Relaxed structures from a DFT study of Cr at the (10-11)[1-210] symmetric tilt grain boundary in hcp Ru

They can include metastable forms and reference structures, such as a clean host or a free molecule. Learned potentials proposed many of the starting structures, and made any amorphous part.

A periodic cell (CrRu139, net moment 0.8 μB), relaxed in r2SCAN with the first 20 atoms held:
140
Lattice="6.7603 -4.8633 0 6.7603 4.8633 0 0 0 28.8611" pbc="T T T"
Ru 6.084 -2.667 0
Ru 8.788 -2.667 0
Ru 2.028 -0.428 0
Ru 4.732 -0.428 0
Ru 7.436 -0.428 0
Ru 10.14 -0.428 0
Ru 12.844 -0.428 0
Ru 4.732 2.196 0
Ru 7.436 2.196 0
Ru 10.14 2.196 0
Ru 7.436 -4.095 1.885
Ru 3.38 0.768 1.885
Ru 6.084 0.768 1.885
Ru 8.788 0.768 1.885
Ru 11.492 0.768 1.885
Ru 7.436 -4.095 26.977
Ru 3.38 0.768 26.977
Ru 6.084 0.768 26.977
Ru 8.788 0.768 26.977
Ru 11.492 0.768 26.977
Ru 4.73 -1.518 2.279
Ru 7.434 -1.517 2.28
Ru 10.139 -1.518 2.279
Ru 6.082 3.345 2.279
Ru 8.787 3.345 2.279
Ru 6.083 -3.008 3.977
Ru 8.788 -3.008 3.977
Ru 4.731 1.855 3.978
Ru 7.435 1.855 3.978
Ru 10.139 1.855 3.978
Ru 0.675 -0.391 4.3
Ru 3.379 -0.391 4.299
Ru 6.083 -0.392 4.299
Ru 8.787 -0.392 4.3
Ru 11.491 -0.391 4.299
Ru 4.731 -1.88 6.022
Ru 7.435 -1.881 6.022
Ru 10.139 -1.88 6.022
Ru 6.083 2.984 6.02
Ru 8.787 2.984 6.02
Ru 6.082 -4.122 6.366
Ru 2.025 0.741 6.366
Ru 4.73 0.741 6.368
Ru 7.434 0.74 6.368
Ru 10.138 0.741 6.368
Ru 3.377 -0.752 8.074
Ru 6.082 -0.754 8.072
Ru 8.787 -0.754 8.072
Ru 11.492 -0.752 8.074
Ru 7.435 4.111 8.073
Ru 4.728 -2.994 8.421
Ru 7.433 -2.995 8.421
Ru 3.379 1.869 8.421
Ru 6.081 1.866 8.417
Ru 8.785 1.866 8.417
Ru 2.022 0.379 10.142
Ru 4.731 0.377 10.136
Ru 7.433 0.378 10.138
Ru 10.136 0.377 10.136
Ru 12.845 0.379 10.142
Ru 3.376 -1.869 10.464
Ru 6.083 -1.867 10.464
Ru 8.783 -1.867 10.464
Ru 4.73 2.994 10.464
Ru 7.433 2.993 10.464
Ru 4.731 -3.362 12.158
Ru 7.434 -3.371 12.208
Ru 3.376 1.501 12.158
Ru 6.082 1.505 12.16
Ru 8.785 1.505 12.16
Ru 4.728 -0.779 12.544
Ru 10.136 -0.779 12.544
Ru 2.026 -0.777 12.555
Ru 7.432 -0.789 12.553
Ru 6.078 4.086 12.555
Ru 3.373 -2.206 14.431
Ru 6.103 -2.232 14.431
Ru 8.763 -2.233 14.431
Cr 0.673 0.413 14.43
Ru 3.369 0.412 14.43
Ru 6.082 0.413 14.43
Ru 8.783 0.412 14.43
Ru 11.496 0.412 14.43
Ru 4.733 2.658 14.431
Ru 7.433 2.662 14.431
Ru 2.025 -0.777 16.307
Ru 4.728 -0.779 16.317
Ru 7.432 -0.788 16.308
Ru 10.135 -0.779 16.317
Ru 6.078 4.086 16.306
Ru 4.731 -3.362 16.703
Ru 7.433 -3.37 16.653
Ru 3.376 1.502 16.703
Ru 6.082 1.506 16.701
Ru 8.785 1.506 16.7
Ru 3.375 -1.869 18.398
Ru 6.083 -1.867 18.398
Ru 8.783 -1.867 18.397
Ru 4.73 2.994 18.398
Ru 7.433 2.994 18.397
Ru 2.021 0.378 18.719
Ru 4.73 0.377 18.724
Ru 7.433 0.378 18.723
Ru 10.136 0.377 18.724
Ru 12.844 0.378 18.719
Ru 4.727 -2.995 20.441
Ru 7.433 -2.997 20.44
Ru 3.378 1.868 20.441
Ru 6.081 1.865 20.444
Ru 8.785 1.865 20.444
Ru 3.376 -0.753 20.788
Ru 6.082 -0.754 20.79
Ru 8.786 -0.754 20.79
Ru 11.492 -0.753 20.787
Ru 7.434 4.11 20.788
Ru 6.082 -4.122 22.495
Ru 2.025 0.742 22.495
Ru 4.73 0.741 22.493
Ru 7.434 0.741 22.494
Ru 10.138 0.741 22.493
Ru 4.731 -1.879 22.84
Ru 7.435 -1.88 22.84
Ru 10.139 -1.879 22.84
Ru 6.083 2.985 22.842
Ru 8.787 2.985 22.842
Ru 0.675 -0.39 24.562
Ru 3.379 -0.391 24.562
Ru 6.083 -0.392 24.563
Ru 8.787 -0.392 24.562
Ru 11.491 -0.391 24.562
Ru 6.083 -3.009 24.884
Ru 8.788 -3.009 24.884
Ru 4.731 1.854 24.884
Ru 7.435 1.855 24.884
Ru 10.139 1.855 24.883
Ru 4.73 -1.519 26.583
Ru 7.435 -1.518 26.582
Ru 10.139 -1.519 26.583
Ru 6.083 3.344 26.583
Ru 8.787 3.344 26.583

A periodic cell (CrRu139, net moment 1 μB), relaxed in r2SCAN with the first 20 atoms held:
140
Lattice="6.7603 -4.8633 0 6.7603 4.8633 0 0 0 28.8611" pbc="T T T"
Ru 6.084 -2.667 0
Ru 8.788 -2.667 0
Ru 2.028 -0.428 0
Ru 4.732 -0.428 0
Ru 7.436 -0.428 0
Ru 10.14 -0.428 0
Ru 12.844 -0.428 0
Ru 4.732 2.196 0
Ru 7.436 2.196 0
Ru 10.14 2.196 0
Ru 7.436 -4.095 1.885
Ru 3.38 0.768 1.885
Ru 6.084 0.768 1.885
Ru 8.788 0.768 1.885
Ru 11.492 0.768 1.885
Ru 7.436 -4.095 26.977
Ru 3.38 0.768 26.977
Ru 6.084 0.768 26.977
Ru 8.788 0.768 26.977
Ru 11.492 0.768 26.977
Ru 4.73 -1.518 2.278
Ru 7.434 -1.519 2.278
Ru 10.139 -1.518 2.278
Ru 6.083 3.345 2.278
Ru 8.786 3.345 2.278
Ru 6.084 -3.009 3.975
Ru 8.787 -3.009 3.975
Ru 4.731 1.854 3.977
Ru 7.435 1.854 3.977
Ru 10.139 1.854 3.977
Ru 0.675 -0.392 4.297
Ru 3.379 -0.391 4.298
Ru 6.082 -0.393 4.299
Ru 8.787 -0.393 4.299
Ru 11.491 -0.391 4.298
Ru 4.73 -1.88 6.02
Ru 7.435 -1.882 6.021
Ru 10.14 -1.88 6.02
Ru 6.082 2.982 6.017
Ru 8.787 2.982 6.017
Ru 6.081 -4.122 6.364
Ru 2.026 0.741 6.364
Ru 4.729 0.74 6.365
Ru 7.434 0.737 6.367
Ru 10.139 0.739 6.365
Ru 3.377 -0.754 8.073
Ru 6.084 -0.754 8.067
Ru 8.785 -0.754 8.067
Ru 11.491 -0.754 8.073
Ru 7.434 4.105 8.071
Ru 4.73 -2.998 8.415
Ru 7.433 -3 8.419
Ru 3.376 1.865 8.416
Ru 6.081 1.865 8.415
Ru 8.785 1.865 8.415
Ru 2.018 0.374 10.134
Ru 4.729 0.379 10.134
Ru 7.433 0.367 10.139
Ru 10.138 0.379 10.135
Ru 12.849 0.374 10.134
Ru 3.377 -1.872 10.459
Ru 6.089 -1.875 10.463
Ru 8.778 -1.874 10.463
Ru 4.728 2.991 10.459
Ru 7.433 2.995 10.455
Ru 4.738 -3.356 12.161
Cr 7.434 -3.352 12.167
Ru 3.37 1.507 12.161
Ru 6.083 1.502 12.151
Ru 8.784 1.502 12.151
Ru 2.023 -0.783 12.541
Ru 4.73 -0.781 12.543
Ru 7.432 -0.79 12.54
Ru 10.135 -0.781 12.543
Ru 6.082 4.08 12.541
Ru 3.38 -2.211 14.435
Ru 6.076 -2.207 14.429
Ru 8.789 -2.207 14.429
Ru 0.673 0.428 14.404
Ru 3.373 0.412 14.426
Ru 6.083 0.415 14.429
Ru 8.782 0.415 14.429
Ru 11.492 0.412 14.426
Ru 4.725 2.653 14.435
Ru 7.432 2.666 14.409
Ru 2.022 -0.774 16.316
Ru 4.728 -0.777 16.314
Ru 7.432 -0.773 16.315
Ru 10.136 -0.777 16.314
Ru 6.081 4.089 16.316
Ru 4.729 -3.357 16.703
Ru 7.433 -3.352 16.697
Ru 3.378 1.506 16.702
Ru 6.082 1.509 16.705
Ru 8.785 1.509 16.705
Ru 3.375 -1.864 18.4
Ru 6.08 -1.865 18.403
Ru 8.786 -1.865 18.403
Ru 4.73 3 18.4
Ru 7.433 2.998 18.403
Ru 2.023 0.381 18.725
Ru 4.729 0.383 18.724
Ru 7.433 0.38 18.727
Ru 10.136 0.383 18.724
Ru 12.843 0.381 18.725
Ru 4.729 -2.995 20.445
Ru 7.433 -2.994 20.446
Ru 3.376 1.868 20.445
Ru 6.081 1.868 20.446
Ru 8.785 1.868 20.446
Ru 3.378 -0.752 20.791
Ru 6.081 -0.752 20.792
Ru 8.786 -0.752 20.792
Ru 11.49 -0.752 20.791
Ru 7.434 4.111 20.792
Ru 6.082 -4.12 22.496
Ru 2.026 0.743 22.496
Ru 4.73 0.743 22.496
Ru 7.434 0.743 22.496
Ru 10.138 0.743 22.496
Ru 4.731 -1.877 22.843
Ru 7.435 -1.877 22.843
Ru 10.139 -1.877 22.843
Ru 6.083 2.986 22.843
Ru 8.787 2.986 22.843
Ru 0.675 -0.39 24.564
Ru 3.379 -0.39 24.564
Ru 6.083 -0.39 24.564
Ru 8.787 -0.39 24.564
Ru 11.491 -0.39 24.564
Ru 6.083 -3.008 24.885
Ru 8.787 -3.008 24.885
Ru 4.731 1.856 24.886
Ru 7.435 1.856 24.885
Ru 10.139 1.856 24.885
Ru 4.731 -1.519 26.584
Ru 7.435 -1.519 26.583
Ru 10.139 -1.519 26.584
Ru 6.083 3.345 26.584
Ru 8.787 3.345 26.584

A periodic cell (CrRu139, net moment 0.9 μB), relaxed in r2SCAN with the first 20 atoms held:
140
Lattice="6.7603 -4.8633 0 6.7603 4.8633 0 0 0 28.8611" pbc="T T T"
Ru 6.084 -2.667 0
Ru 8.788 -2.667 0
Ru 2.028 -0.428 0
Ru 4.732 -0.428 0
Ru 7.436 -0.428 0
Ru 10.14 -0.428 0
Ru 12.844 -0.428 0
Ru 4.732 2.196 0
Ru 7.436 2.196 0
Ru 10.14 2.196 0
Ru 7.436 -4.095 1.885
Ru 3.38 0.768 1.885
Ru 6.084 0.768 1.885
Ru 8.788 0.768 1.885
Ru 11.492 0.768 1.885
Ru 7.436 -4.095 26.977
Ru 3.38 0.768 26.977
Ru 6.084 0.768 26.977
Ru 8.788 0.768 26.977
Ru 11.492 0.768 26.977
Ru 4.73 -1.518 2.278
Ru 7.435 -1.517 2.279
Ru 10.139 -1.518 2.278
Ru 6.082 3.346 2.278
Ru 8.787 3.346 2.279
Ru 6.083 -3.007 3.976
Ru 8.788 -3.007 3.976
Ru 4.731 1.856 3.977
Ru 7.435 1.855 3.977
Ru 10.139 1.856 3.977
Ru 0.675 -0.39 4.298
Ru 3.379 -0.39 4.298
Ru 6.083 -0.39 4.298
Ru 8.787 -0.39 4.298
Ru 11.491 -0.39 4.298
Ru 4.731 -1.878 6.019
Ru 7.435 -1.877 6.019
Ru 10.139 -1.878 6.019
Ru 6.082 2.985 6.018
Ru 8.787 2.985 6.018
Ru 6.083 -4.121 6.365
Ru 2.025 0.743 6.365
Ru 4.728 0.743 6.367
Ru 7.434 0.742 6.366
Ru 10.14 0.743 6.367
Ru 3.378 -0.754 8.071
Ru 6.083 -0.752 8.071
Ru 8.786 -0.752 8.071
Ru 11.492 -0.754 8.071
Ru 7.435 4.11 8.071
Ru 4.73 -2.994 8.416
Ru 7.434 -2.999 8.417
Ru 3.377 1.869 8.416
Ru 6.081 1.871 8.414
Ru 8.786 1.871 8.414
Ru 2.023 0.381 10.135
Ru 4.732 0.381 10.138
Ru 7.434 0.382 10.146
Ru 10.135 0.38 10.138
Ru 12.845 0.381 10.135
Ru 3.379 -1.865 10.454
Ru 6.082 -1.861 10.468
Ru 8.784 -1.861 10.468
Ru 4.728 2.998 10.454
Ru 7.433 2.99 10.462
Ru 4.729 -3.357 12.154
Ru 7.434 -3.346 12.17
Ru 3.379 1.506 12.154
Ru 6.085 1.502 12.152
Ru 8.783 1.502 12.152
Ru 2.024 -0.782 12.545
Ru 4.733 -0.787 12.54
Cr 7.433 -0.8 12.531
Ru 10.131 -0.787 12.54
Ru 6.08 4.081 12.545
Ru 3.375 -2.212 14.426
Ru 6.09 -2.217 14.433
Ru 8.776 -2.217 14.433
Ru 0.673 0.409 14.431
Ru 3.379 0.41 14.426
Ru 6.099 0.402 14.415
Ru 8.767 0.403 14.415
Ru 11.487 0.41 14.426
Ru 7.433 2.648 14.431
Ru 4.731 2.651 14.425
Ru 2.025 -0.782 16.316
Ru 4.728 -0.778 16.312
Ru 7.431 -0.789 16.309
Ru 10.135 -0.778 16.312
Ru 6.078 4.082 16.316
Ru 4.729 -3.358 16.701
Ru 7.434 -3.362 16.704
Ru 3.377 1.505 16.701
Ru 6.083 1.502 16.699
Ru 8.784 1.502 16.7
Ru 3.377 -1.87 18.402
Ru 6.08 -1.87 18.404
Ru 8.786 -1.87 18.404
Ru 4.728 2.993 18.402
Ru 7.433 2.988 18.398
Ru 2.025 0.375 18.727
Ru 4.728 0.377 18.723
Ru 7.433 0.375 18.723
Ru 10.138 0.377 18.723
Ru 12.841 0.375 18.727
Ru 4.729 -2.999 20.445
Ru 7.433 -2.999 20.446
Ru 3.376 1.865 20.445
Ru 6.08 1.863 20.444
Ru 8.786 1.864 20.444
Ru 3.378 -0.756 20.791
Ru 6.082 -0.756 20.792
Ru 8.786 -0.756 20.792
Ru 11.49 -0.756 20.791
Ru 7.434 4.107 20.79
Ru 6.082 -4.123 22.496
Ru 2.026 0.74 22.496
Ru 4.73 0.74 22.496
Ru 7.434 0.74 22.496
Ru 10.138 0.74 22.496
Ru 4.731 -1.88 22.843
Ru 7.435 -1.88 22.843
Ru 10.139 -1.88 22.843
Ru 6.083 2.983 22.843
Ru 8.787 2.983 22.843
Ru 0.675 -0.392 24.564
Ru 3.379 -0.392 24.564
Ru 6.083 -0.392 24.564
Ru 8.787 -0.392 24.564
Ru 11.491 -0.392 24.564
Ru 6.083 -3.01 24.885
Ru 8.787 -3.01 24.885
Ru 4.731 1.854 24.885
Ru 7.435 1.854 24.885
Ru 10.139 1.854 24.885
Ru 4.731 -1.519 26.584
Ru 7.435 -1.519 26.583
Ru 10.139 -1.519 26.584
Ru 6.083 3.344 26.583
Ru 8.787 3.344 26.583

A periodic cell (CrRu139, net moment 0.9 μB), relaxed in r2SCAN with the first 20 atoms held:
140
Lattice="6.7603 -4.8633 0 6.7603 4.8633 0 0 0 28.8611" pbc="T T T"
Ru 6.084 -2.667 0
Ru 8.788 -2.667 0
Ru 2.028 -0.428 0
Ru 4.732 -0.428 0
Ru 7.436 -0.428 0
Ru 10.14 -0.428 0
Ru 12.844 -0.428 0
Ru 4.732 2.196 0
Ru 7.436 2.196 0
Ru 10.14 2.196 0
Ru 7.436 -4.095 1.885
Ru 3.38 0.768 1.885
Ru 6.084 0.768 1.885
Ru 8.788 0.768 1.885
Ru 11.492 0.768 1.885
Ru 7.436 -4.095 26.977
Ru 3.38 0.768 26.977
Ru 6.084 0.768 26.977
Ru 8.788 0.768 26.977
Ru 11.492 0.768 26.977
Ru 4.731 -1.518 2.277
Ru 7.434 -1.518 2.278
Ru 10.139 -1.518 2.277
Ru 6.083 3.345 2.277
Ru 8.786 3.345 2.277
Ru 6.083 -3.008 3.976
Ru 8.788 -3.008 3.975
Ru 4.731 1.855 3.975
Ru 7.435 1.855 3.975
Ru 10.139 1.855 3.975
Ru 0.674 -0.391 4.297
Ru 3.379 -0.391 4.297
Ru 6.083 -0.391 4.296
Ru 8.787 -0.391 4.296
Ru 11.491 -0.391 4.297
Ru 4.731 -1.88 6.016
Ru 7.435 -1.879 6.016
Ru 10.139 -1.879 6.017
Ru 6.083 2.983 6.017
Ru 8.787 2.984 6.017
Ru 6.082 -4.123 6.363
Ru 2.026 0.742 6.363
Ru 4.73 0.741 6.363
Ru 7.434 0.741 6.363
Ru 10.138 0.742 6.362
Ru 3.378 -0.752 8.067
Ru 6.083 -0.755 8.069
Ru 8.787 -0.752 8.067
Ru 11.49 -0.752 8.066
Ru 7.435 4.111 8.066
Ru 4.728 -2.995 8.413
Ru 7.435 -2.995 8.413
Ru 3.377 1.869 8.412
Ru 6.082 1.866 8.414
Ru 8.786 1.868 8.412
Ru 2.026 0.381 10.134
Ru 4.73 0.38 10.129
Ru 7.434 0.38 10.129
Ru 10.137 0.382 10.134
Ru 12.842 0.376 10.133
Ru 3.375 -1.867 10.455
Ru 6.081 -1.869 10.457
Ru 8.787 -1.868 10.455
Ru 4.728 2.995 10.455
Ru 7.433 2.995 10.455
Ru 4.732 -3.358 12.153
Ru 7.432 -3.358 12.153
Ru 3.378 1.508 12.158
Ru 6.082 1.496 12.155
Ru 8.786 1.507 12.158
Ru 2.024 -0.781 12.546
Ru 4.73 -0.777 12.538
Ru 7.431 -0.777 12.538
Ru 10.137 -0.781 12.546
Ru 6.08 4.085 12.542
Ru 3.381 -2.212 14.431
Cr 6.081 -2.209 14.431
Ru 8.781 -2.212 14.431
Ru 0.657 0.42 14.431
Ru 3.379 0.405 14.43
Ru 6.081 0.4 14.431
Ru 8.783 0.406 14.431
Ru 11.504 0.42 14.431
Ru 4.73 2.647 14.431
Ru 7.432 2.648 14.43
Ru 2.023 -0.781 16.315
Ru 4.729 -0.777 16.323
Ru 7.43 -0.777 16.323
Ru 10.136 -0.781 16.315
Ru 6.08 4.085 16.319
Ru 4.731 -3.357 16.708
Ru 7.432 -3.357 16.708
Ru 3.377 1.508 16.703
Ru 6.081 1.497 16.706
Ru 8.785 1.508 16.703
Ru 3.375 -1.867 18.407
Ru 6.081 -1.869 18.404
Ru 8.787 -1.868 18.407
Ru 4.728 2.995 18.406
Ru 7.433 2.995 18.406
Ru 2.025 0.381 18.727
Ru 4.729 0.379 18.732
Ru 7.433 0.379 18.732
Ru 10.137 0.381 18.727
Ru 12.841 0.375 18.728
Ru 4.728 -2.996 20.449
Ru 7.434 -2.996 20.449
Ru 3.376 1.867 20.449
Ru 6.081 1.865 20.447
Ru 8.786 1.867 20.449
Ru 3.377 -0.753 20.795
Ru 6.082 -0.756 20.793
Ru 8.787 -0.752 20.795
Ru 11.489 -0.753 20.795
Ru 7.434 4.11 20.795
Ru 6.082 -4.122 22.498
Ru 2.026 0.742 22.499
Ru 4.73 0.742 22.498
Ru 7.434 0.742 22.498
Ru 10.138 0.742 22.499
Ru 4.731 -1.879 22.846
Ru 7.435 -1.879 22.846
Ru 10.139 -1.878 22.845
Ru 6.083 2.985 22.845
Ru 8.787 2.985 22.845
Ru 0.675 -0.391 24.565
Ru 3.379 -0.391 24.565
Ru 6.083 -0.391 24.566
Ru 8.787 -0.391 24.566
Ru 11.491 -0.391 24.565
Ru 6.083 -3.008 24.886
Ru 8.787 -3.009 24.887
Ru 4.731 1.855 24.887
Ru 7.435 1.855 24.887
Ru 10.139 1.855 24.887
Ru 4.731 -1.519 26.584
Ru 7.435 -1.519 26.584
Ru 10.139 -1.519 26.584
Ru 6.083 3.344 26.584
Ru 8.787 3.344 26.584

A slab (CrRu139, net moment 0.4 μB), relaxed in r2SCAN with the first 20 atoms held:
140
Lattice="6.7603 -4.8633 0 6.7603 4.8633 0 0 0 39.89" pbc="T T F"
Ru 7.432 -4.081 17.035
Ru 3.376 0.782 17.035
Ru 6.08 0.782 17.035
Ru 8.784 0.782 17.035
Ru 11.488 0.782 17.035
Ru 6.08 -2.662 18.92
Ru 8.784 -2.662 18.92
Ru 2.024 -0.418 18.92
Ru 4.728 -0.418 18.92
Ru 7.432 -0.418 18.92
Ru 10.136 -0.418 18.92
Ru 12.84 -0.418 18.92
Ru 4.728 2.201 18.92
Ru 7.432 2.201 18.92
Ru 10.136 2.201 18.92
Ru 7.432 -4.086 20.806
Ru 3.376 0.777 20.806
Ru 6.08 0.777 20.806
Ru 8.784 0.777 20.806
Ru 11.488 0.777 20.806
Ru 2.024 -0.716 6.502
Ru 4.728 -0.716 6.502
Ru 7.432 -0.716 6.502
Ru 10.136 -0.716 6.502
Ru 6.08 4.147 6.502
Ru 4.727 -3.373 6.782
Ru 7.431 -3.373 6.782
Ru 3.374 1.49 6.782
Ru 6.079 1.49 6.782
Ru 8.783 1.49 6.782
Ru 3.374 -1.839 8.439
Ru 6.078 -1.839 8.439
Ru 8.783 -1.839 8.439
Ru 4.726 3.025 8.438
Ru 7.43 3.025 8.439
Ru 2.021 0.398 8.763
Ru 4.726 0.398 8.763
Ru 7.43 0.398 8.763
Ru 10.134 0.398 8.763
Ru 12.838 0.398 8.763
Ru 4.727 -2.983 10.514
Ru 7.431 -2.983 10.514
Ru 3.375 1.88 10.514
Ru 6.079 1.88 10.514
Ru 8.783 1.88 10.514
Ru 3.375 -0.74 10.853
Ru 6.079 -0.74 10.853
Ru 8.784 -0.74 10.853
Ru 11.488 -0.74 10.853
Ru 7.432 4.124 10.853
Ru 6.08 -4.107 12.552
Ru 2.023 0.756 12.552
Ru 4.727 0.756 12.552
Ru 7.431 0.756 12.552
Ru 10.136 0.756 12.552
Ru 4.727 -1.864 12.903
Ru 7.431 -1.864 12.903
Ru 10.135 -1.864 12.903
Ru 6.079 2.999 12.903
Ru 8.783 2.999 12.903
Ru 0.671 -0.38 14.626
Ru 3.375 -0.38 14.625
Ru 6.08 -0.38 14.626
Ru 8.784 -0.38 14.626
Ru 11.488 -0.38 14.626
Ru 6.08 -2.996 14.941
Ru 8.784 -2.996 14.941
Ru 4.728 1.867 14.941
Ru 7.432 1.867 14.941
Ru 10.136 1.867 14.941
Ru 4.727 -1.507 16.642
Ru 7.431 -1.507 16.642
Ru 10.135 -1.507 16.642
Ru 6.079 3.356 16.642
Ru 8.783 3.356 16.642
Ru 4.728 -1.509 21.198
Ru 7.432 -1.51 21.198
Ru 10.136 -1.509 21.198
Ru 6.08 3.354 21.198
Ru 8.784 3.354 21.198
Ru 6.081 -2.999 22.896
Ru 8.784 -2.999 22.896
Ru 4.729 1.864 22.897
Ru 7.433 1.864 22.897
Ru 10.136 1.864 22.897
Ru 0.672 -0.383 23.218
Ru 3.376 -0.382 23.218
Ru 6.08 -0.383 23.219
Ru 8.785 -0.383 23.219
Ru 11.488 -0.382 23.218
Ru 4.728 -1.869 24.94
Ru 7.432 -1.871 24.942
Ru 10.137 -1.869 24.94
Ru 6.08 2.994 24.939
Ru 8.785 2.994 24.939
Ru 6.079 -4.111 25.283
Ru 7.432 0.748 25.285
Ru 2.025 0.752 25.283
Ru 4.727 0.751 25.283
Ru 10.137 0.752 25.283
Ru 3.375 -0.739 26.994
Ru 6.082 -0.739 26.988
Ru 8.783 -0.739 26.988
Ru 11.49 -0.739 26.994
Ru 7.433 4.12 26.992
Ru 4.729 -2.988 27.336
Ru 7.432 -2.988 27.339
Ru 3.376 1.876 27.336
Ru 6.081 1.876 27.336
Ru 8.784 1.876 27.336
Ru 2.019 0.385 29.043
Ru 4.73 0.381 29.038
Ru 7.433 0.372 29.04
Ru 10.136 0.381 29.038
Ru 12.847 0.385 29.043
Ru 3.377 -1.865 29.38
Ru 6.088 -1.864 29.387
Ru 8.776 -1.863 29.386
Ru 4.726 2.998 29.38
Ru 7.432 3.003 29.376
Ru 4.737 -3.343 31.129
Ru 3.365 1.52 31.13
Ru 6.083 1.518 31.126
Ru 8.78 1.518 31.126
Cr 7.431 -3.352 31.164
Ru 2.014 -0.704 31.444
Ru 4.73 -0.722 31.446
Ru 7.432 -0.724 31.438
Ru 10.135 -0.722 31.446
Ru 6.09 4.16 31.443
Ru 3.377 -2.254 33.104
Ru 6.086 -2.262 33.09
Ru 8.778 -2.262 33.091
Ru 4.728 2.609 33.104
Ru 7.432 2.62 33.099
Ru 0.673 0.42 33.363
Ru 3.38 0.402 33.383
Ru 6.086 0.402 33.383
Ru 8.78 0.403 33.383
Ru 11.486 0.402 33.382

A slab (CrRu139, net moment 0.8 μB), relaxed in r2SCAN with the first 20 atoms held:
140
Lattice="6.7603 -4.8633 0 6.7603 4.8633 0 0 0 39.89" pbc="T T F"
Ru 7.432 -4.081 17.035
Ru 3.376 0.782 17.035
Ru 6.08 0.782 17.035
Ru 8.784 0.782 17.035
Ru 11.488 0.782 17.035
Ru 6.08 -2.662 18.92
Ru 8.784 -2.662 18.92
Ru 2.024 -0.418 18.92
Ru 4.728 -0.418 18.92
Ru 7.432 -0.418 18.92
Ru 10.136 -0.418 18.92
Ru 12.84 -0.418 18.92
Ru 4.728 2.201 18.92
Ru 7.432 2.201 18.92
Ru 10.136 2.201 18.92
Ru 7.432 -4.086 20.806
Ru 3.376 0.777 20.806
Ru 6.08 0.777 20.806
Ru 8.784 0.777 20.806
Ru 11.488 0.777 20.806
Ru 2.023 -0.717 6.503
Ru 4.728 -0.717 6.503
Ru 7.432 -0.717 6.503
Ru 10.136 -0.717 6.503
Ru 6.08 4.146 6.503
Ru 4.726 -3.374 6.783
Ru 7.431 -3.374 6.783
Ru 3.374 1.489 6.783
Ru 6.078 1.489 6.783
Ru 8.783 1.489 6.783
Ru 3.374 -1.839 8.44
Ru 6.078 -1.839 8.44
Ru 8.782 -1.839 8.44
Ru 4.726 3.024 8.44
Ru 7.43 3.024 8.44
Ru 2.021 0.398 8.765
Ru 4.725 0.398 8.765
Ru 7.43 0.398 8.765
Ru 10.134 0.398 8.765
Ru 12.838 0.398 8.765
Ru 4.727 -2.984 10.515
Ru 7.431 -2.984 10.515
Ru 3.374 1.879 10.515
Ru 6.079 1.879 10.515
Ru 8.783 1.879 10.515
Ru 3.375 -0.74 10.854
Ru 6.079 -0.74 10.854
Ru 8.783 -0.74 10.854
Ru 11.488 -0.74 10.854
Ru 7.431 4.123 10.854
Ru 6.079 -4.108 12.553
Ru 2.023 0.755 12.553
Ru 4.727 0.755 12.553
Ru 7.431 0.755 12.553
Ru 10.135 0.755 12.553
Ru 4.727 -1.864 12.904
Ru 7.431 -1.864 12.903
Ru 10.135 -1.864 12.903
Ru 6.079 2.999 12.903
Ru 8.783 2.999 12.903
Ru 0.671 -0.38 14.626
Ru 3.375 -0.38 14.626
Ru 6.079 -0.38 14.626
Ru 8.783 -0.38 14.626
Ru 11.488 -0.38 14.626
Ru 6.08 -2.996 14.942
Ru 8.784 -2.996 14.942
Ru 4.728 1.867 14.942
Ru 7.432 1.867 14.942
Ru 10.136 1.867 14.942
Ru 4.727 -1.507 16.642
Ru 7.431 -1.507 16.642
Ru 10.135 -1.507 16.642
Ru 6.079 3.356 16.642
Ru 8.783 3.356 16.642
Ru 4.728 -1.509 21.198
Ru 7.432 -1.508 21.198
Ru 10.136 -1.509 21.198
Ru 6.08 3.354 21.198
Ru 8.784 3.354 21.198
Ru 6.08 -2.999 22.896
Ru 8.785 -2.999 22.896
Ru 4.728 1.864 22.898
Ru 7.433 1.863 22.897
Ru 10.137 1.864 22.898
Ru 0.672 -0.382 23.218
Ru 3.376 -0.383 23.218
Ru 6.08 -0.383 23.218
Ru 8.784 -0.383 23.218
Ru 11.489 -0.383 23.218
Ru 4.728 -1.87 24.94
Ru 7.433 -1.869 24.939
Ru 10.137 -1.87 24.94
Ru 6.08 2.993 24.938
Ru 8.785 2.993 24.938
Ru 6.08 -4.113 25.282
Ru 2.024 0.75 25.282
Ru 7.432 0.749 25.284
Ru 4.727 0.751 25.285
Ru 10.138 0.751 25.285
Ru 3.376 -0.745 26.992
Ru 6.082 -0.742 26.992
Ru 8.783 -0.742 26.992
Ru 11.489 -0.745 26.992
Ru 7.433 4.119 26.992
Ru 4.73 -2.989 27.337
Ru 7.432 -2.993 27.337
Ru 3.375 1.875 27.337
Ru 6.079 1.877 27.334
Ru 8.785 1.877 27.334
Ru 2.023 0.381 29.039
Ru 4.732 0.376 29.037
Ru 10.133 0.376 29.037
Ru 12.842 0.38 29.039
Ru 7.433 0.378 29.051
Ru 3.376 -1.864 29.375
Ru 6.08 -1.859 29.387
Ru 8.784 -1.859 29.387
Ru 4.728 2.999 29.375
Ru 7.432 2.993 29.381
Ru 4.73 -3.344 31.125
Ru 7.432 -3.341 31.133
Ru 3.372 1.519 31.125
Ru 6.09 1.51 31.123
Ru 8.773 1.509 31.123
Ru 4.726 -0.722 31.44
Cr 7.432 -0.712 31.448
Ru 10.138 -0.722 31.44
Ru 2.022 -0.721 31.453
Ru 6.082 4.142 31.453
Ru 3.372 -2.253 33.1
Ru 6.086 -2.247 33.094
Ru 8.778 -2.246 33.093
Ru 4.733 2.61 33.1
Ru 7.433 2.602 33.1
Ru 0.673 0.407 33.384
Ru 3.376 0.401 33.386
Ru 6.11 0.372 33.372
Ru 8.758 0.372 33.372
Ru 11.49 0.401 33.386
